Within CCSD(T)//ωB97X-D3(BJ), the dipolar dissociation (DD) channel e⁻ + Ru(O)H → O⁻ + [RuH]⁺ + e⁻ (gas phase) (remark: not checked against measurements; some of this molecule's thresholds have a large triples correction; a ground state's spin is unsure) is found to have an E_th (thermochemical, 0 K) of 11.75 eV.
the gas-phase ion-pair formation e⁻ + Rh(MeCp)(CO) → Rh(MeCp)⁻ + CO⁺ + e⁻ was studied in ωB97M-V//ωB97X-D3(BJ) (remark: not checked against measurements; a ground state's spin is unsure), where its E_th (thermochemical, 0 K) equals 15.50 eV.
Within r2SCAN+rVV10, a free-standing (111) film of 5 cation layers cut from polar orthorhombic (Pca21) HfO2 (polar axis c, 1×2 cell, with 1 × (O²⁻ added on the positive face and O²⁻ taken off on the negative face) per 90 Å² cell) (remark: not checked against measurements) is found to have a mean M–(μ_2-O) bond distance on the face with negative bound charge of 2.00 Å, a Bader charge averaged over O atoms bound to 2 cations on the face with negative polarization charge of -1.28 e, a mean M–(μ_3-O) bond distance on the face with negative bound charge of 2.15 Å, a Bader charge averaged over O atoms bound to 3 cations on the face with negative polarization charge of -1.33 e, a mean M–(μ_4-O) bond distance on the face with negative bound charge of 2.17 Å and a Bader charge averaged over O atoms bound to 4 cations on the face with negative polarization charge of -1.34 e.
a vacancy of S in free-standing monolayer MoS2 (2H) under 2% biaxial compression was studied in r2SCAN+rVV10, where its stable charge state at midgap Fermi level equals 0.00 e.
B at the Σ5 (310)[001] symmetric tilt grain boundary in bcc Mo (most stable interstitial site, one solute atom per 0.78 nm²) was studied in DFT-r2SCAN (remark: this method missed its lab check), where its solute segregation energy, referenced to an interstitial site in bulk Mo (negative values favour segregation) equals -3.37 eV.
Within HSE06 on r2SCAN geometries, an O atom (bonded to 1 In, 1 Ga and 1 Zn at 1.86 to 2.29 Å) in amorphous InGaZnO_x (In/Ga/Zn molar ratio 2/1/1) (defect-free, melt-quenched sample 7) (remark: such values missed their lab check; a learned potential made the glass) is found to have an oxygen-17 quadrupolar coupling C_Q of 5.06 MHz.
an isolated pair of neutral Ti and W atoms (lowest electronic state found, relative to the separate atoms) was studied in scalar-relativistic r2SCAN (remark: not checked against measurements; r2SCAN's free Ti atom has a configuration that isn't the lowest in CCSD(T); lacks spin-orbit coupling, which matters here), where its V(r = 1.6 Å) equals 1.520 eV, its V(r = 1.8 Å) equals -1.850 eV and its V(r = 2 Å) equals -2.492 eV.
Within ωB97X-D3(BJ), gaseous SnMe3(NH2) (name: amidotrimethyltin) is found to have a θ_max(C–Sn–N) of 112 °.
Within HSE06 on r2SCAN geometries, an O atom (bonded to 1 In, 2 Ga and 1 Zn; to 1 In, 1 Ga and 1 Zn without the defect; 3.60 Å from the defect) at an O vacancy holding one H (charge -1; as H on metal; the missing O was bonded to 1 In, 1 Ga and 2 Zn; nearest metals Zn at 1.6 Å, Zn at 1.9 Å, Ga at 2.2 Å, In at 2.6 Å and Ga at 3.0 Å) in amorphous InGaZnO4 quenched at 3 K/ps (remark: such values missed their lab check; a learned potential made the glass; metals trap two of the electrons, and in HSE06 such forms are almost never as stable as charge +1) is found to have an oxygen-17 quadrupolar coupling C_Q of -2.22 MHz.
A native O interstitial (O_{i}) in bixbyite indium oxide (charge +1, spin 1/2, about C1 symmetry, nucleus: In with 6 O at 2.08 to 2.21 Å, 3.15 Å from the atom with the most spin) was studied in PBEsol on HSE06 geometries, where its C_Q(¹¹⁵In) equals 156 MHz and its net unpaired spin inside the atomic Voronoi polyhedron equals -0.001 electrons.
An O atom (bonded to 3 Ga; 3.32 Å from the defect) at an O vacancy holding one H (charge +1; as H on metal; the missing O was bonded to 4 Ga; nearest metals Ga at 1.8 Å, Ga at 2.1 Å, Ga at 2.2 Å, Ga at 2.3 Å and Ga at 3.4 Å) in amorphous Ga2O3 was studied in HSE06 on r2SCAN geometries (remark: such values missed their lab check; a learned potential made the glass), where its oxygen-17 quadrupolar coupling C_Q equals 5.69 MHz.
Within transition-state theory on rev-vdW-DF2//r2SCAN+rVV10, MoCl5 adsorbed on a full inhibitor layer of butanethiol (bound by BuSH → C4H9* + S* + ½ H2; 2.7 per nm²) on pristine W(110) (supercell area of 1.48 nm²) (remark: not checked against measurements; the inhibitors move aside, over an unknown barrier; with estimated vibrations) is found to have an activation energy for molecular desorption from the Arrhenius equation at 400 °C of 4.17 eV, a log10 of the rate constant for non-dissociative desorption in s⁻¹ at 250 °C of -21.6, a log10 of the rate constant for non-dissociative desorption in s⁻¹ at 400 °C of -12.6 and a log10 of the rate constant for non-dissociative desorption in s⁻¹ at 550 °C of -6.9.
Within ωB97M-V/SMD//B3LYP-D4, OH⁻-induced Si–Si cleavage of Si(SiH3)3-SiH3 in water (cluster model for Si) (direct mechanism with no adduct intermediate, 3 additional explicit waters, etchant concentration 1 mol/L) (remark: this method missed its lab check; the change with temperature is unreliable) is found to have a Gibbs free energy of activation ΔG‡ at 80 °C for the greatest climb from the reactants or any previously reached minimum of 75.6 kJ/mol and a log10 of the reaction rate per bond in 1/s from the Eyring equation at 80 °C with 1 M etchant of 1.7.
the gas-phase electron-impact dissociative ionization e + SiHFI2 → SiFI2⁺ + H + 2e was studied in PBE0-D3(BJ)//ωB97X-D3(BJ) (remark: not checked against measurements), where its E_th (thermochemical, 0 K) equals 11.16 eV.
Within DFT-HSE06, an interstitial H atom (H_{i}) in cubic boron nitride (charge 0, spin 1/2, about C3v symmetry, nucleus: B with 4 N at 1.56 to 1.58 Å, 2.59 Å from the atom with the most spin, mean of 6 alike) (remark: in a test radical the isotropic part was over 25% off the all-electron value) is found to have a ¹¹B Fermi contact term A_iso of 4.11 MHz and a ¹¹B anisotropic hyperfine constant b (A∥ = a + 2b) of 0.95 MHz.
The band of the rock of NH2 bonded to Si (5 modes per cell) at the reacting site before the step N-H* + Hf(NEtMe)4 → N-Hf(NEtMe)3* + HNEtMe on β-Si3N4(0001) with surface densities of 6.0 nm⁻² for NH2 and 6.0 nm⁻² for NH (simulation cell of 1.5 nm²) was studied in r2SCAN+rVV10 (remark: not checked against measurements), where its out-of-plane IR intensity per cell equals 7.8 km/mol.
a-HfO2/a-InGa3Zn2O8 interface with a nearby oxygen vacancy (4.0 Å deep in the a-InGa3Zn2O8 layer measured from interface 2, bonded to 1 Ga and 3 In) was studied in DFT-r2SCAN (remark: one site in one model; shallow levels aren't counted; includes a wider rearrangement of the stack; a lower structure may be missing), where its stable charge q between the valence and conduction band edges of a-InGa3Zn2O8 equals 2 e.
Within ωB97X-D3(BJ), gaseous RuCpMe⁺ (doublet, cation of: (cyclopentadienyl)(methyl)ruthenium) is found to have a zero-point energy of 3.282 eV.
Within r2SCAN on r2SCAN+rVV10 geometries, a surface Ru atom (bonded to 9 Ru, and to As of the adsorbate; 0.1 Å above the adsorbate-free surface's top heavy atom) beside intact adsorbed AsH3 on bare Ru(0001) surface (θ = 0.99 nm⁻²) (remark: at best metastable, as a reacted form is lower) is found to have a ground-state q_Bader(Ru) of -0.11 e and a net Bader charge of the core-ionized ruthenium atom, core-hole charge included of -0.38 e.
Within transition-state theory on r2SCAN+rVV10, the reaction O-H* + MoO2Cl2 → O-MoO2Cl* + HCl at a full inhibitor layer of acetic acid (bound by AcOH + OH* → C2H3O2* + H2O; 3.9 per nm²), less one molecule per cell, on amorphous Ta2O5 with 4.7 OH per nm² (1.27 nm² cell, gas at 10 Pa) (remark: not checked against measurements; from a constrained structure, not a true saddle; one patch of a glass that a learned potential made; other bonds change too; the slab has a lower form; with estimated vibrations) is found to have a base-10 logarithm of the per-site net rate in s⁻¹ at 250 °C, assuming no competing reactions of 0.8, a base-10 logarithm of the per-site net rate in s⁻¹ at 400 °C, assuming no competing reactions of 2.3 and a base-10 logarithm of the per-site net rate in s⁻¹ at 550 °C, assuming no competing reactions of 1.7.
A Cu-for-Ni substitution (CuNi) in nickel monosilicide in Pnma was studied in DFT-r2SCAN, where its defect relaxation volume (192-site supercell) equals 2.6 Å3, its d_min(defect–Si) equals 2.32 Å and its Bader charge on the Cu point-defect atom equals -0.25 e.
Within rev-vdW-DF2, one As-for-Si substitution 3.1 Å deep in C54-type TiSi2(111) with Si termination (shortest axis a, longest axis c) (remark: the clean surface is partly reconstructed) is found to have a perpendicular height of arsenic measured from the outermost atoms of the clean surface of -3.11 Å, a displacement Δr of As from its nominal lattice site of 0.02 Å, a closest arsenic–titanium contact distance of 2.53 Å, a closest arsenic–silicon contact distance of 2.58 Å, a Bader charge on As of -0.83 e and a greatest distance moved by a host atom of 0.16 Å.
An O atom (bonded to 4 Zn at 1.96 to 2.04 Å) in amorphous Ga-Zn oxide (Ga:Zn = 1:5) (defect-free, quenched sample 1) was studied in r2SCAN with semicore states (remark: such values missed their lab check; a learned potential made the glass), where its oxygen-17 quadrupolar coupling C_Q equals 2.09 MHz.
LaOs2Si2 in I4/mmm (monocrystalline with (110) top facet, current flow in the plane of that facet and normal to [1-11], zero surface specularity) was studied in r2SCAN + a Boltzmann size-effect model (remark: not checked against measurements; its bulk resistivity comes from a calculation that missed its lab check), where its line resistivity at 295 K (5 nm CD, aspect ratio 1) equals 63.9 μΩ-cm, its line resistivity at 295 K (10 nm CD, aspect ratio 1) equals 42.9 μΩ-cm and its line resistivity at 295 K (20 nm CD, aspect ratio 1) equals 32.3 μΩ-cm.